Computed values

According to DFT (LDA), ordered Ge0.25Si0.75 (space group Pmmn, no. 59) ((001)-plane biaxial strain: -1.5%) has an energy relative to the unstrained cell of 4.886 meV/atom and a mean in-plane stress, positive in tension of -2.592 GPa.